DFT results

According to rev-vdW-DF2, NH2NH/Ir(211) (methylcyclopentadienyl precoverage 1.6 nm⁻²) (1.82 nm² of surface per periodic cell) has a minimum adsorbate–surface N–Ir distance of 2.01 Å, a d_N–H of the adsorbed species of 1.03 Å and a length of the N–N bond in the adsorbed state of 1.45 Å.